[HISS] CaLaSeS (space group P4mm): D(E) averaged from about 0.2 eV below to about 0.2 eV above E_F = 0.256 states/eV per atom